First-principles data

HSE06 on r²SCAN geometries predicts that an In atom (bonded to 5 O; to 6 O without the defect; 1.97 Å from the defect) at an O vacancy (charge +2; the missing O was bonded to 1 In and 2 Ga; nearest metals In at 2.0 Å, Ga at 2.3 Å, Ga at 2.5 Å, Ga at 3.5 Å and Ga at 3.7 Å) in a-In–Ga–Zn–O with cation ratio In:Ga:Zn = 2:3:1 (remark: such values missed their lab check, which had only other elements; a learned potential made the glass; includes a lasting rearrangement of the glass) has a C_Q(¹¹⁵In) of 171 MHz.
LAK on r²SCAN geometries predicts that an In atom (bonded to 5 O at 2.05 to 2.26 Å) in a-In–Ga–Zn–O with cation ratio In:Ga:Zn = 1:1:4 (pristine, quenched model 5) (remark: such values missed their lab check, which had only other elements; a learned potential made the glass; the sign means little, as η is near 1) has a C_Q(¹¹⁵In) of -136 MHz.
r2SCAN gives an In atom (bonded to 3 O and 1 H; to 5 O without the defect; 1.85 Å from the defect) at an O vacancy holding one H (charge -1; as H on metal; the missing O was bonded to 1 In and 2 Ga; nearest metals Ga at 1.7 Å, In at 2.0 Å, Ga at 3.0 Å, Ga at 3.5 Å and Ga at 3.5 Å) in amorphous ternary oxide containing indium and gallium in a mole ratio of 1 to 1 (remark: such values missed their lab check, which had only other elements; a learned potential made the glass; it may ionize in a larger cell; metals trap two of the electrons, and in HSE06 such forms are almost never as stable as charge +1; includes a lasting rearrangement of the glass) a C_Q(¹¹⁵In) of -205 MHz and an asymmetry ηQ of the quadrupole coupling tensor of 0.88.
HSE06 on r²SCAN geometries predicts that an In atom (with a share of the trapped electrons; neighbours O at 2.13, 2.17, 2.19 and 2.33 Å; nearest metal In at 2.98 Å; 3.35 Å from the defect) at interstitial H (charge -1; as a hydroxyl; nearest metals In at 2.4 Å, In at 2.5 Å, Zn at 2.6 Å, In at 2.7 Å and In at 2.8 Å) in amorphous ternary oxide containing indium and zinc in a mole ratio of 2 to 1 (remark: such values missed their lab check, which had only other elements; a learned potential made the glass; it may ionize in a larger cell; metals trap two of the electrons, and in HSE06 such forms are almost never as stable as charge +1; includes a lasting rearrangement of the glass) has a C_Q(¹¹⁵In) of -165 MHz and an asymmetry ηQ of the quadrupole coupling tensor of 0.74.
HSE06 on r²SCAN geometries predicts that an In atom (bonded to 5 O; to 4 O without the defect; 2.48 Å from the defect) at interstitial H (charge -1; as a hydroxyl; nearest metals In at 2.4 Å, In at 2.5 Å, In at 2.7 Å, In at 2.9 Å and Ga at 3.2 Å) in a-In–Ga–Zn–O with cation ratio In:Ga:Zn = 10:1:1 (remark: such values missed their lab check, which had only other elements; a learned potential made the glass; it may ionize in a larger cell; metals trap two of the electrons, and in HSE06 such forms are almost never as stable as charge +1; includes a lasting rearrangement of the glass) has a C_Q(¹¹⁵In) of -132 MHz.
LAK on r²SCAN geometries gives an In atom (bonded to 5 O; 3.19 Å from the defect) at an O vacancy with one H 4.1 Å away (charge -1; as H on metal; the missing O was bonded to 1 In and 2 Ga; the metals nearest to the vacant site are In at 1.6 Å, In at 1.6 Å, In at 2.9 Å, In at 3.2 Å and Ga at 3.5 Å) in amorphous ternary oxide containing indium and gallium in a mole ratio of 2 to 1 (remark: such values missed their lab check, which had only other elements; a learned potential made the glass; metals trap two of the electrons, and in HSE06 such forms are almost never as stable as charge +1) a C_Q(¹¹⁵In) of 192 MHz.
r2SCAN predicts that an In atom (bonded to 5 O; 3.89 Å from the defect) at interstitial H (charge -1; as H on metal; nearest metals In at 1.8 Å, In at 2.7 Å, Zn at 2.9 Å, In at 2.9 Å and Zn at 3.5 Å) in amorphous ternary oxide containing indium and zinc in a mole ratio of 1 to 1 (remark: such values missed their lab check, which had only other elements; a learned potential made the glass; the structure isn't a minimum in HSE06; usually not the lowest form at this charge) has a C_Q(¹¹⁵In) of -188 MHz and an asymmetry ηQ of the quadrupole coupling tensor of 0.70.
HSE06 on r²SCAN geometries predicts that an In atom (bonded to 6 O; 3.77 Å from the defect) at an O vacancy (charge 0; the missing O was bonded to 3 In and 1 Zn; nearest metals In at 1.9 Å, Zn at 2.3 Å, In at 2.4 Å, In at 2.5 Å and Zn at 2.8 Å) in a-In–Ga–Zn–O with cation ratio In:Ga:Zn = 2:1:3 (remark: such values missed their lab check, which had only other elements; a learned potential made the glass; it may ionize in a larger cell) has a C_Q(¹¹⁵In) of -219 MHz.
HSE06 on r²SCAN geometries predicts that an In atom (bonded to 6 O; 3.67 Å from the defect) (the lower in coupling of 2 such) at an O vacancy with one H 2.7 Å away (charge -1; as H on metal; the missing O was bonded to 2 In and 1 Ga; the metals nearest to the vacant site are In at 1.5 Å, Ga at 1.7 Å, In at 2.9 Å, Zn at 3.2 Å and In at 3.3 Å) in a-In–Ga–Zn–O with cation ratio In:Ga:Zn = 3:1:1 (remark: such values missed their lab check, which had only other elements; a learned potential made the glass; metals trap two of the electrons, and in HSE06 such forms are almost never as stable as charge +1; includes a lasting rearrangement of the glass) has a C_Q(¹¹⁵In) of 164 MHz.
LAK on r²SCAN geometries predicts that an In atom (with a share of the trapped electrons; neighbours O at 2.09, 2.25 and 2.32 Å; H at 2.21 Å; nearest metal In at 2.88 Å; 1.92 Å from the defect) at an O vacancy with one H 2.5 Å away (charge -1; as H on metal; the missing O was bonded to 3 In; the metals nearest to the vacant site are In at 1.9 Å, In at 2.2 Å, In at 2.4 Å, In at 2.5 Å and Ga at 3.6 Å) in a-In–Ga–Zn–O with cation ratio In:Ga:Zn = 5:1:6 (remark: such values missed their lab check, which had only other elements; a learned potential made the glass; it may ionize in a larger cell; metals trap two of the electrons, and in HSE06 such forms are almost never as stable as charge +1; includes a lasting rearrangement of the glass) has a C_Q(¹¹⁵In) of -382 MHz and an asymmetry ηQ of the quadrupole coupling tensor of 0.50.
HSE06 on r²SCAN geometries gives an In atom (bonded to 6 O; 3.13 Å from the defect) at interstitial H (charge -1; as H on metal; nearest metals In at 1.8 Å, In at 2.3 Å, In at 2.5 Å, In at 3.1 Å and In at 3.1 Å) in amorphous ternary oxide containing indium and zinc in a mole ratio of 5 to 1 (remark: such values missed their lab check, which had only other elements; a learned potential made the glass; usually not the lowest form at this charge; includes a lasting rearrangement of the glass) a C_Q(¹¹⁵In) of -224 MHz.
LAK on r²SCAN geometries gives an In atom (bonded to 5 O; 3.80 Å from the defect) at an O vacancy holding one H (charge +1; as H on metal; the missing O was bonded to 4 In; nearest metals In at 2.2 Å, In at 2.3 Å, In at 2.3 Å, In at 2.4 Å and In at 3.6 Å) in amorphous ternary oxide containing indium and gallium in a mole ratio of 3 to 1 (remark: such values missed their lab check, which had only other elements; a learned potential made the glass) a C_Q(¹¹⁵In) of -282 MHz.